First-principles data

| Crystal | Space group | Case | experimental value | Theory | Remark | Result |
|---|---|---|---|---|---|---|
| Co3Cu3Sn2 | R-3m | - | - | DFT-PBE | - | volume 14 A^3/atom |
| AuC6 | P6/mmm, No. 191 | pressurized to 12 GPa | - | DFT-PBEsol | - | cell parameter a 4.231 Å; cell length c 4.591 Å; density 6.278 g/cm3; average nearest-neighbour interatomic distance 1.583 Å; minimum first-shell distance around C 1.398 Å; distance from C to its farthest first-shell neighbor 1.416 Å |
| In4GaB3N8 | P3m1 | - | - | DFT-PBEsol | - | volume 11 A^3/atom |
| Mg2Cd2Zn3O7 | R3m, No. 160 | (0001)-plane biaxial strain: +2.4% | - | SevenNet-0 (machine-learned potential) | - | volume 14 A^3/atom |
| La2AlAs3 | P-6m2, No. 187 | pressurized to 2 GPa | - | DFT-PBEsol | - | cell parameter a 4.036 Å; cell length c 10.50 Å; density 5.936 g/cm3; average nearest-neighbour interatomic distance 2.875 Å; minimum first-shell distance around La 2.986 Å; distance from La to its farthest first-shell neighbor 3.335 Å |
| Ti6MgAlC2 | P4/mmm | - | - | DFT-PBEsol | - | density 4.129 g/cm3; average nearest-neighbour interatomic distance 2.252 Å; cell parameter a 4.177 Å; cell length c 8.354 Å; Mg-site bond length averaged over the 12 nearest neighbours 3.000 Å |
| ZrPtSi | F-43m, No. 216 | - | - | PET-MAD-S 1.6+D3(BJ) (machine-learned potential) | - | ΔEf -1.1 eV/atom |
| Cr2ZrCN2 | I4mm, No. 107 | (001)-plane biaxial strain: -2.4% | - | DFT-PBEsol | - | calculated energy band gap 0.0 eV |
| NbOI2 | - | 2D sheet | - | DFT (r2SCAN) | - | electron affinity (EA) 4.3 eV |
| cubic Laves phase DyAl2 | - | - | - | DFT-PBEsol | - | calculated energy band gap 0.0 eV |
| Si | - | 2D sheet | - | DFT (r2SCAN) | - | WF 4.7 eV |
| rhombohedral KO3I | - | - | KO3I (P1): optical gap = 4.02 eV (single crystal, 298 K, optical absorption edge) | HSE06@PBE | - | calculated Eg^dir 3.020 eV |
| TiNbCo4Al2 | P4/mmm, No. 123 | - | - | PET-OMat-S (machine-learned potential) | - | lowest zone-center optical phonon frequency (negative if imaginary) 165.8 cm⁻¹ |
| HfZrN2 | Pmmn | -1% biaxial strain in the (001) plane | - | DFT (r2SCAN) | - | DOS near EF (about ±0.2 eV) 0.244 states/eV per atom; strain energy 4.742 meV atom⁻¹; mean biaxial stress (tension positive) -6.303 GPa |
| Pb2TiTaO6 | P4/mmm, No. 123 | - | - | PW91 | doubtful: it includes the strain energy of another functional's geometry | ΔEf -2.3 eV/atom |
| InGaB2N4 | Pm | - | - | DFT (r2SCAN) | - | hole conductivity effective mass (directional harmonic mean) 0.544 mₑ |
| SnNb3C2Ge2 | P3m1, No. 156 | - | - | PET-OMAD-S (machine-learned potential) | - | volume 17 A^3/atom |
| CoCrO4 | Cmcm | - | - | DFT (r2SCAN) | - | magnetization M 0.4 Bohr magnetons per atom |
| ordered Ge0.75Si0.25O2 | Cmmm, No. 65 | (001)-plane biaxial strain: +3% | - | DFT-PBEsol | - | distance from Ge to its farthest first-shell neighbor 1.998 Å; perpendicular strain ε⊥ along the (001) normal -1.592 % |
| HfMoCN | P3m1, No. 156 | - | - | TPSS | - | calculated energy band gap 0.0 eV |
| ScYGa2N4 | Pm | on the lattice of ScInGa2N4 | - | DFT-PBEsol | - | electron effective mass m* 0.31 mₑ |
| SrIn2P2 | P63/mmc, No. 194 | - | - | PET-MAD-S 1.6 (machine-learned potential) | - | lowest zone-center optical phonon frequency (negative if imaginary) 34.84 cm⁻¹ |
| MoSeS | C2/m | -2% biaxial strain in the (100) plane | - | PBE+D3(BJ) | - | hole conductivity effective mass (directional harmonic mean) 0.982 mₑ; strain energy 12.38 meV atom⁻¹; mean biaxial stress (tension positive) -5.337 GPa |
| V2Ni | Fm-3m, No. 225 | pressurized to 3 GPa | - | WC | - | DOS near EF (about ±0.2 eV) 1.874 states/eV per atom; mean magnitude of the group velocity on the Fermi surface 2.372 10⁵ m/s |